Simulation summary

With B1WC, we obtain for HgCaBaP2 [No. 36] a theoretical smallest direct gap of 1.241 eV. Calculations on AlGa3InSb5 [No. 8] with r2SCAN meta-GGA yield a theoretical smallest direct gap of 0.249 eV.